First-principles data

formula & symmetry & theory & K$_{0}$ [GPa] \\
\hline
ZrTiN2 & R-3m & r2SCAN & 270 \\